First-principles data

When Hf2TiAl (Pmma, orthorhombic) is calculated with r2SCAN meta-GGA, the lightness (L*) is 80, the CIE 1976 a* coordinate is 0.00, the colour coordinate b* is 4 and the C* is 5.

We ran r2SCAN meta-GGA on CuAu6Al2 (Fmmm, orthorhombic) and found that its lightness (L*) is 87, its CIE 1976 a* coordinate is 2, its colour coordinate b* is 11 and its C* is 11.

We ran r2SCAN meta-GGA on ScZrAg (C2/m, monoclinic) and found that its lightness (L*) is 81, its CIE 1976 a* coordinate is 1, its colour coordinate b* is 1 and its C* is 2.

When Y4RhTe2S (P2/m) is calculated with r2SCAN+rVV10, the lightness (L*) is 64, the CIE 1976 a* coordinate is -3, the colour coordinate b* is -3 and the C* is 4.

We ran r2SCAN meta-GGA on PdCu5Ga2 (Pbam, orthorhombic) and found that its lightness (L*) is 83, its CIE 1976 a* coordinate is -1, its colour coordinate b* is 3 and its C* is 3.

When MgRhZn (Imma, orthorhombic) is calculated with r2SCAN meta-GGA, the lightness (L*) is 77, the CIE 1976 a* coordinate is 3, the colour coordinate b* is 7 and the C* is 8.

We ran r2SCAN meta-GGA on Ru2Zn2Ge (P4/mbm, tetragonal) and found that its lightness (L*) is 72, its CIE 1976 a* coordinate is 1, its colour coordinate b* is -2 and its C* is 2.

We ran r2SCAN meta-GGA on Hf2CAs (P63/mmc, hexagonal) and found that its lightness (L*) is 69, its CIE 1976 a* coordinate is 2, its colour coordinate b* is 2 and its C* is 3.

We ran r2SCAN meta-GGA on Zr2GaSb (P21/m, monoclinic) and found that its lightness (L*) is 75, its CIE 1976 a* coordinate is 1, its colour coordinate b* is 5 and its C* is 5.

When Ba2Au2BiSb (P-6m2, hexagonal) is calculated with r2SCAN+rVV10, the lightness (L*) is 76, the CIE 1976 a* coordinate is -1, the colour coordinate b* is 9 and the C* is 9.

We ran r2SCAN meta-GGA on TaCu2Zn (P4/mmm, tetragonal) and found that its lightness (L*) is 72, its CIE 1976 a* coordinate is 12, its colour coordinate b* is 8 and its C* is 15.

When SrMgGe2 (Pnma, orthorhombic) is calculated with r2SCAN meta-GGA, the lightness (L*) is 71, the CIE 1976 a* coordinate is 1, the colour coordinate b* is -8 and the C* is 8.

We ran r2SCAN meta-GGA on MgAgAuAl (F-43m) and found that its lightness (L*) is 85, its CIE 1976 a* coordinate is 0.00, its colour coordinate b* is -8 and its C* is 8.

We ran r2SCAN meta-GGA on YSc3Al8 (P3m1) and found that its lightness (L*) is 80, its CIE 1976 a* coordinate is 1, its colour coordinate b* is 2 and its C* is 2.

We ran r2SCAN meta-GGA on Y5Zn4In (P4/mmm) and found that its lightness (L*) is 77, its CIE 1976 a* coordinate is 1, its colour coordinate b* is 0.00 and its C* is 1.

When AgAuP4 (Cmmm, orthorhombic) is calculated with r2SCAN meta-GGA, the lightness (L*) is 71, the CIE 1976 a* coordinate is 2, the colour coordinate b* is 9 and the C* is 9.

When Mo2Co3Ir3 (P-6m2, hexagonal) is calculated with r2SCAN meta-GGA, the lightness (L*) is 85, the CIE 1976 a* coordinate is -1, the colour coordinate b* is -1 and the C* is 1.

When SrZnAl3 (I-4m2, tetragonal) is calculated with r2SCAN meta-GGA, the lightness (L*) is 80, the CIE 1976 a* coordinate is 3, the colour coordinate b* is -4 and the C* is 5.

When ZrRu3B2 (P6/mmm, hexagonal) is calculated with r2SCAN meta-GGA, the lightness (L*) is 77, the CIE 1976 a* coordinate is -5, the colour coordinate b* is 1 and the C* is 5.

We ran r2SCAN+rVV10 on SrIr (P63/mmc, hexagonal) and found that its lightness (L*) is 67, its CIE 1976 a* coordinate is 4, its colour coordinate b* is 1 and its C* is 5.

When Hf2ZrB6 (P6/mmm, hexagonal) is calculated with r2SCAN meta-GGA, the lightness (L*) is 77, the CIE 1976 a* coordinate is 1, the colour coordinate b* is 1 and the C* is 1.

We ran r2SCAN meta-GGA on CaLa2Ag (Immm, orthorhombic) and found that its lightness (L*) is 85, its CIE 1976 a* coordinate is -3, its colour coordinate b* is 5 and its C* is 6.

We ran r2SCAN meta-GGA on Sc6Rh5Ir (Cmmm, orthorhombic) and found that its lightness (L*) is 74, its CIE 1976 a* coordinate is 7, its colour coordinate b* is 21 and its C* is 23.

We ran r2SCAN meta-GGA on Ta4InC3 (P63/mmc, hexagonal) and found that its lightness (L*) is 81, its CIE 1976 a* coordinate is -4, its colour coordinate b* is 1 and its C* is 4.